First-principles data

α-cristobalite SiO2(101) with 4.9 single silanols per nm², band of the O-H stretch of hydrogen-bonded OH bonded to Mo (one mode per cell) at the reacting site after the step O-MoOCl3* + H2O → O-MoOCl2(OH)* + HCl (earlier: MoOCl4 binds at O-H and loses Cl as HCl), 1.6 nm² cell by r2SCAN+rVV10 (remark: the product may have lower forms) => mean length of the bonds involved in the stretch 0.996 Å, bond-parallel Cartesian force constant k_∥ between the two bonded atoms 33.9 eV/Å², HB length (H...O) 1.67 Å
NH2 adsorbed on Ir(111) precovered with 7.8 Cl per nm², 1.03 nm² cell by r2SCAN+rVV10//rev-vdW-DF2 (remark: the same calculation in rev-vdW-DF2 missed its lab check on clean surfaces; the layer rearranges into a higher form than its reference, and a lower one may exist; the search may have missed a lower arrangement of the layer) => ΔE_f [NH3(g)/H2(g) reference] -0.04 eV, E_ads − E_ads(clean surface), positive if weaker 0.57 eV
C-doped BP (F-43m, 6.7×10²⁰ cm⁻³, 1.56% of B sites substituted), periodic array of neutral dopants, at the undoped r2SCAN lattice, no spin-orbit coupling by HSE06 on r2SCAN geometries (remark: not checked against measurements) => E(lowest split CBM level, doped) − E_CBM(undoped) -0.119 eV, spectral weight carried by the lowest level arising from the conduction-band-edge splitting 82 %, ΔE of the second-lowest split CBM level (doped minus undoped) 0.065 eV, CB-edge spectral weight in the 2nd-lowest split level 12 %
SiH3N(CH3)2(g) + CH3CH2OH(g) → SiH2(N(CH3)2)(OCH2CH3)(g) + H2(g) by ωB97M-V//ωB97X-D3(BJ) (remark: this method missed its lab check on activation energies) => enthalpy of activation at 298 K (singlet pathway, from separated reactants) 107.1 kJ/mol
Mg/Ta co-doped tetragonal Hf0.5Zr0.5O2 (P42/nmc) with 3.12% Mg and 6.25% Ta on the cation sites, stress-free, one quasi-random Zr15Hf14Ta2MgO64 cell by r2SCAN+rVV10 (remark: the tetragonal cell is distorted, and is tetragonal only on average; the atoms moved further after the cell was relaxed, which leaves some stress) => CN_eff(Ta) 5.6, average bond length of Ta 1.990 Å, CN_eff(Hf) 6.6, average bond length of Hf 2.130 Å, CN_eff(Zr) 6.6, average bond length of Zr 2.145 Å
PF(a) → F(a) + P(a) dissociation step on the Si-terminated Mo5Si3(110) facet by rev-vdW-DF2 => F-P separation at the saddle point for the dissociating bond 1.81 Å, imaginary frequency of the transition state (magnitude, rigid slab) 137 1/cm, total net Bader charge of the adsorbed species in the TS geometry -0.66 e, ZPVE correction to the forward barrier height -0.02 eV
ordered Hf0.5Zr0.5O2 (#7), fluorine–aluminum defect pair (F_O–Al_Zr), polar orthorhombic phase, Hf and Zr in alternate (001) planes, charge +1, spin 1/2, on the O site with 2 Hf and 1 Zr at a mean 2.11 Å, about C1 symmetry, nucleus: Hf with 7 O at 2.05 to 2.29 Å, 3.64 Å from the atom with the most spin by r2SCAN on HSE06 geometries (remark: a lower, rearranged state exists; the isotropic part lacks core polarization) => Hf-177 isotropic HFCC -4.88 MHz, axial part (A∥ − A_iso)/2 of the ¹⁷⁷Hf hyperfine tensor 0.33 MHz
single interstitial Pd atom in a-TiB2, relaxed from the largest voids, mean over sites by PBEsol on r2SCAN geometries (remark: not checked against measurements; a learned potential made the glass; the glass settled further at some sites; an estimate, as the glass settled further at some sites) => E_sol vs. bulk Pd -0.46 eV
ordered Mg0.5Zn0.5Se (#115), interstitial silver (Ag_i), an ordered alloy by HSE06 + a hydrogenic model with r2SCAN's band mass (remark: a lower state may be missing; not converged with the cell's size; less sure for a partly filled d or f shell; the host's gap may be too narrow; this method missed its lab check) => (+/0) thermodynamic transition level above the valence band edge 2.90 eV, (+/0) thermodynamic transition level below the conduction band edge 0.04 eV
In-Ga-Zn oxide (amorphous, 1:3:6 metal atomic ratio), Ga atom (neighbours O at 1.85, 1.93, 2.02 and 2.14 Å; H at 1.60 Å; nearest metal Zn at 2.77 Å; 1.6 Å from the defect) at an O vacancy with one H 3.7 Å away (charge -1; as H on metal; the missing O was bonded to 1 Ga and 3 Zn; the metals nearest to the vacant site are Ga at 1.3 Å, Ga at 1.7 Å, Zn at 2.3 Å, Zn at 3.3 Å and Zn at 3.4 Å) by HSE06 ΔSCF on r2SCAN geometries (remark: not checked against measurements; a learned potential made the glass; metals trap two of the electrons, and in HSE06 such forms are almost never as stable as charge +1; without the cell's charged background, about 0.2 eV higher per unit of positive charge) => core-electron binding energy shift ΔCEBE of Ga 2p from the Ga mean in the defect-free film 0.08 eV
the reaction TiCl4* + H* → TiCl3* + HCl* on Si/Ti-terminated Ti5Si3(0001) by r2SCAN+rVV10//rev-vdW-DF2 (remark: this method puts whole depositions too far uphill; run without spin, with rev-vdW-DF2's change with spin added; the program warned about an electronic state) => Δ_rE for separately adsorbed species 1.51 eV
amorphous indium-zinc oxide (5:1 In:Zn), In atom (bonded to 6 O at 2.08 to 2.55 Å), defect-free, quenched sample 4 by LAK on r2SCAN geometries (remark: such values missed their lab check, which had only other elements; a learned potential made the glass) => ¹¹⁵In quadrupolar coupling constant C_Q -203 MHz
In on Zr's site in amorphous Zr41Si11N48, mean over sites by PBEsol on r2SCAN geometries (remark: not checked against measurements; a learned potential made the glass) => substitution energy relative to bulk In and bulk Zr 4.15 eV
amorphous InGaZnO4 with 6.9 OH/nm², band of the O-H stretch of OH bonded to Ga (one mode per cell) at the reacting site after the step O-SiH2(NHtBu)* + H2O → O-SiH2(OH)* + tBuNH2 (earlier: SiH2(NHtBu)2 binds at O-H and loses NHtBu as tBuNH2), 1.2 nm² cell by PBEsol (remark: not checked against measurements; one small patch, and a learned potential made the glass; the product may have lower forms) => I_IR per cell (E ⊥ surface) 3.0 km/mol
Ti/Au(100) (single adatom) by r2SCAN+rVV10 (remark: the adatom is metastable, as it's lower once it enters or rearranges the surface; functionals disagree on its spin) => energy change for site exchange with a surface atom -0.703 eV
Ga-doped polar orthorhombic ZrO2 (Pca2₁) with Ga on 12.5% of cation sites and charge-compensating vacancies on 3.12% of O sites, clamped to the polar phase's (111) plane at 0% biaxial strain, in its own lowest orientation, one quasi-random Zr28Ga4O62 cell by r2SCAN+rVV10 (remark: not checked against measurements; the best-oriented polar phase is strongly distorted) => shortest cell edge in the pseudocubic setting 5.034 Å, intermediate edge length of the pseudocubic cell 5.090 Å, longest pseudocubic lattice parameter 5.264 Å
diamond (C), carbon–sulfur defect pair (C_i–S_C), charge +1, spin 1/2, about C1 symmetry, nucleus: C with 4 C at 1.49 to 1.56 Å, 2.22 Å from the atom with the most spin by HSE06 => principal ¹³C hyperfine coupling constant of smallest magnitude 30.3 MHz, A(¹³C) principal value (second largest in magnitude) 30.9 MHz, principal ¹³C hyperfine coupling constant of largest magnitude 41.3 MHz, part of the ¹³C hyperfine constant a_iso due to core-electron spin polarization -2.56 MHz
Ge(111) surface with each topmost Ge atom bonded to one H atom, etch step (*Ge)SiHCl2 + H2O(g) → *GeH + SiHCl2(OH)(g) (H2O breaking the last Si-Ge back bond), 1.25 nm² cell by transition-state theory on HSE06-D3(BJ)//r2SCAN+rVV10 (remark: r2SCAN+rVV10 missed its lab check on barriers) => log10 of the reaction rate per free site in s⁻¹ from the gas phase at 1 Torr and 25 °C -18.7, log10 of the reaction rate per free site in s⁻¹ from the gas phase at 1 Torr and 250 °C -9.8, log10 of the reaction rate per free site in s⁻¹ from the gas phase at 1 Torr and 600 °C -5.0, log10(k/s⁻¹) for barrier crossing from the adsorbed state at 25 °C -12.6, log10(k/s⁻¹) for barrier crossing from the adsorbed state at 250 °C -2.8
the reaction CH2NH2* → CHNH2* + H* on Al/Cu-terminated θ-CuAl2(101) by harmonic transition-state theory on RPBE//rev-vdW-DF2 => log₁₀ of the forward rate constant k_f (s⁻¹) at 200 °C -0.7, log₁₀ of the forward rate constant k_f (s⁻¹) at 300 °C 1.6, log₁₀ of the forward rate constant k_f (s⁻¹) at 400 °C 3.3, common logarithm of the rate constant of the back reaction in s⁻¹ per site, at 300 °C and unit coverages 5.9
bulk GaF3 (R-3c), etch reaction GaF3(s) + Hdmae(g) → GaF2(dmae)(g) + HF(g) (dmae = 2-dimethylaminoethoxide) by rev-vdW-DF2//r2SCAN+rVV10 (remark: only r2SCAN+rVV10 has a lab check's verdict) => net reaction energy per atom removed 1.26 eV
amorphous In-Ga oxide (In:Ga = 3:1), In atom (bonded to 4 O; 3.26 Å from the defect) at an O vacancy holding two H (charge +2; as one H on metal and a hydroxyl; the missing O was bonded to 2 In and 2 Ga; nearest metals Ga at 1.8 Å, In at 2.4 Å, Ga at 2.4 Å, In at 2.4 Å and Ga at 3.4 Å) by r2SCAN (remark: not checked against measurements; a learned potential made the glass; without the cell's charged background, about 0.2 eV higher per unit of positive charge; with the core hole its sign may differ) => In 1s binding energy shift without final-state effects, relative to the In average in the defect-free film 0.41 eV, In 1s binding energy shift without final-state effects, relative to the same atom in the absence of the defect 0.16 eV
bare TiN(100), ordered monolayer of the thiol C6H5F9S (R-SH → RS* + ½ H2, R = 1H,1H,2H,2H-perfluorohexyl), 3.2 molecules per nm², 2 per cell by BEEF-vdW on rev-vdW-DF2 geometries (remark: this kind of calculation missed its lab check; such changes were mostly too negative) => WF shift vs. uncoated substrate 2.11 eV
clean (110) surface of molybdenum, C atom (bonded to 3 C, and to Mo of the surface) of intact adsorbed (2,4-dimethylpentadienyl)(ethylcyclopentadienyl)ruthenium, coverage 0.89 per nm² by PBEsol ΔSCF on r2SCAN+rVV10 geometries (remark: its lab check passed, but had no case like this; partly dissociated, with a bond stretched by over 18%) => C 1s binding energy (referenced to the Fermi level, calibrated to one measured line) 284.27 eV
alpha-Al2O3 (#167), interstitial nitrogen (N_i), net spin 2 μB at charge +1 and 1 μB at charge 0 by r2SCAN (remark: the same atoms are lower as another defect; such barriers missed their lab check, and real ones can be far lower) => hole capture barrier E_b (classical, CCD, initial charge state q = 0) 0.05 eV, Marcus barrier for hole capture in charge state 0 0.00 eV